At the LAK on r2SCAN geometries level, an O atom (bonded to 2 In and 1 Zn; 3.27 Å from the defect) at an O vacancy holding two H (charge 0; as two H on metals; the missing O was bonded to 2 In and 1 Ga; nearest metals In at 2.0 Å, Ga at 2.0 Å, In at 2.9 Å, Ga at 3.6 Å and Ga at 3.9 Å) in a-InGaZnO4 (remark: such values missed their lab check; a learned potential made the glass; includes a lasting rearrangement of the glass) shows a C_Q(¹⁷O) of 4.62 MHz.
At the PBE0-D3(BJ) level, gaseous SeH(NH2) shows a Se-H internuclear separation (center-ligand) of 1.480 Å, a Se-N internuclear separation (center-ligand) of 1.843 Å, an IAO atomic charge at the Se centre of 0.15 e and a Bader partial charge on the Se centre of 0.46 e.
At the PW6B95-D3(BJ)//ωB97X-D3(BJ) level, the gas-phase reaction Hf(CH3O)(MeCp)2(CH3) + HOSiH2OSiH2OH → Hf(OSiH2OSiH2OH)(CH3O)(MeCp)(CH3) + MeCpH (second reactant: a molecular model of a pair of neighbouring silanols; surface modeled: silica; MeCpH: 1-methylcyclopentadiene) (remark: not checked against measurements; a proton relay through the neighboring OH wasn't searched, and can be far lower) shows an enthalpic barrier at 298 K from infinitely separated reactants along the singlet reaction path of 32.3 kJ/mol.
At the r2SCAN with spin–orbit coupling + Boltzmann transport level, cubic Ir2P (#225) (remark: the same calculation in r2SCAN missed its lab check; the lattice has imaginary phonons at 295 K in one or more functionals) shows an electron mean free path at 295 K, ρλ/ρph of 19.0 nm and a current-weighted electron mean free path at 295 K of 19.8 nm.
According to ωB97M-V/SMD//B3LYP-D4, the aqueous cleavage of the Ti-O bond of Ti(OH)2F-OTi(OH)3 (a cluster model of TiO2) by HF with H3O⁺ (3 further explicit waters, etchant at 1 mol/L, its parts already together, a path on which the metal first binds the new group) (remark: this method missed its lab check; the vibrations don't confirm a saddle; includes the metal's uptake of water; the metal may hold too few waters; forms with a further bridge, which can be much lower, were left out) has a ΔG‡(TS1) relative to separated reactants (Ti–F formation + 2 H transfers, 25 °C) of 27.3 kJ/mol.
At the ωB97M-V//PBE0-D3(BJ) level, gaseous Ga(acnac) (acnac: 4-methylamino-3-penten-2-onato) shows a ground-state spin multiplicity (2S+1) of 1.
According to PBEsol, defective monoclinic Hf0.25Zr0.75O2 (P21/c) containing non-charge-compensated O vacancies, 3.12% of O sites (stress-free, one quasi-random Zr24Hf8O62 cell) (remark: not checked against measurements) has a pseudocubic short-axis length of 5.118 Å, a length of the middle pseudocubic axis of 5.199 Å and a maximum pseudocubic lattice parameter of 5.283 Å.
According to harmonic transition-state theory on optB88-vdW//rev-vdW-DF2, the reaction Mo(N(CH3)2)* → Mo(CH3NCH2)* + H* on Mo(111) (remark: the same calculation in rev-vdW-DF2 missed its lab check on barriers; the barrier may be too low, as DFT didn't follow the whole path) has a log10 of the forward rate constant in s⁻¹ at 200 °C of 7.2, a log10 of the forward rate constant in s⁻¹ at 300 °C of 8.2, a log10 of the forward rate constant in s⁻¹ at 400 °C of 8.9 and a 300 °C reverse rate constant per site at unit coverages, log10(k/s⁻¹) of 7.3.
At the scalar-relativistic PBE0 level, the isolated neutral Kr–Bi diatomic system (lowest electronic state found, head-on collision, by centre-of-mass energy) (remark: not checked against measurements; lacks spin-orbit coupling, which matters here) shows a classical turning point at 1 eV of 2.792 Å, a classical turning point at 3 eV of 2.317 Å, a classical turning point at 10 eV of 1.918 Å, a classical turning point at 30 eV of 1.598 Å and a classical turning point at 100 eV of 1.260 Å.
According to rev-vdW-DF2, the dissociation of adsorbed BN into adsorbed B and N on Al/Sc-terminated Al3Sc(111) (remark: this method missed its lab check; the surface itself rearranges) has an activation energy from the adsorbed reactant of 1.21 eV.
At the r2SCAN+rVV10 level, Pd_W in free-standing monolayer 2H-WS2 (remark: an unsure charge correction; such values missed their lab check) shows a (-2/-1) charge transition level above the VBM of 2.51 eV, a (-2/-1) charge transition level below the CBM of -0.53 eV and a (-1/-2) charge transition level relative to the vacuum level of -3.45 eV.
At the HSE06 on r2SCAN geometries level, an O atom (neighbours Ga at 1.80 Å (which has 3 O), Zn at 1.87 Å (4 O), Zn at 1.94 Å (4 O); 1.63 Å from the defect) at an O vacancy (charge +1; the missing O was bonded to 1 Ga and 2 Zn; nearest metals Ga at 1.5 Å, Zn at 2.1 Å, Zn at 2.2 Å, Ga at 2.9 Å and Ga at 3.2 Å) in amorphous Ga-Zn-O with Ga:Zn = 1:1 (remark: a learned potential made the glass; this form is never the stable one in HSE06) shows a site-projected s spin magnetisation (PAW sphere) of 0.007 electrons and a p-orbital spin population in the atom's PAW sphere of 0.059 electrons.
At the PBE0-D3(BJ) on r2SCAN+rVV10 geometries level, one Ne atom in a-SiOCN containing 11 at.% H (Si40O40N18C10H14 cell) (at one cell's bottleneck, in a ring of 9 Si, 1 C, 3 N and 5 O atoms, centred 2.07 Å from the nearest atom of the undisturbed glass, closest contact Ne to H 2.28 Å) (remark: not checked against measurements; the glass is a bond-switching model) shows a permeation activation energy EP (maximum along the most favorable pathway through the glass, measured from the free gas) of 0.44 eV and an activation energy for diffusion, from the most stable site to the top of the easiest path through the glass of 0.53 eV.
At the PBEsol on r2SCAN geometries level, Mo_i in amorphous Si2N2O (mean over cells' lowest sites) (remark: not checked against measurements; a learned potential made the glass; the guest binds to a flaw of the glass in some cells; this method may prefer other sites) shows a (+1/+2) charge transition level above the VBM of 0.43 eV and a (0/+1) charge transition level above the VBM of 1.29 eV.
At the LAK + Boltzmann transport level, hcp Ru(10-10) with a thin TaN capping layer generated by melt-quench (layer of 43 atoms per nm², mean of 2 samples, cut with its top layer 0.78 Å above the next, 92 Å² surface cell) (remark: the same calculation in r2SCAN missed its lab check; a learned potential made the layer) shows a 1 − p, with p the Fuchs specularity parameter (0 for specular reflection) of 0.718, a ⟨Δρ·d⟩ per surface, average over current directions, thick film of 4.85 μΩ cm nm, a resistivity increase due to surface scattering times film thickness, per surface, for thick films carrying current along [1-210] of 6.28 μΩ cm nm and a resistivity increase due to surface scattering times film thickness, per surface, for thick films carrying current along [0001] of 3.42 μΩ cm nm.
According to ωB97M-V/SMD//B3LYP-D4, Si-O bond breaking by H2SO4(aq) in SiO2 modeled as a SiF3-OSi(OH)3 cluster (3 further explicit waters, etchant at 1 mol/L, its parts already together, associative path) (remark: this method missed its lab check) has a gas-phase electronic energy component of the Gibbs free energy of activation at 25 °C of 16.4 kJ/mol, an implicit solvation term in ΔG‡ (25 °C) of -36.3 kJ/mol, a vibrational zero-point term in the activation Gibbs energy at T = 25 °C of 13.8 kJ/mol, a thermal enthalpy part of the Gibbs energy barrier at 25 °C of -3.8 kJ/mol and a −TΔS‡ at 25 °C of 68.1 kJ/mol.